First-principles data

When tetragonal ZrCd2 in I4/mmm, no. 139 (fixed ZrAg2 cell) is calculated with PBEsol, the calculated band gap is 0.00 eV.
We ran HSE06 on tetragonal CdSnO2 in P4mm, no. 99 and found that its calculated band gap is 1.29 eV.
When anatase-type ZrO2 ((110) plane strained biaxially by -2%) is calculated with LDA, the calculated band gap is 3.75 eV. Experiment gives ZrO2 (phase not stated) a band gap of 5.8 eV (gate oxide).
We ran HSE06@PBE on cubic K3Bi in Fm-3m, no. 225 and found that its calculated band gap is 0.79 eV.
When a two-dimensional structure of ScGe2SbS5 is calculated with AM05, the calculated band gap is 0.88 eV.
When AlBiO4 in P-421m is calculated with HSE06, the calculated band gap is 1.95 eV.
We ran PBEsol+SOC on trigonal PbGe3 in P3m1, no. 156 and found that its calculated band gap is 0.00 eV.
We ran PBE on orthorhombic LaF3 in Pnma, no. 62 (+0.5% [100] uniaxial strain) and found that its calculated band gap is 6.21 eV. Experimentally, unstrained LaF3 (P-3c1) has a band gap of 9.7 eV.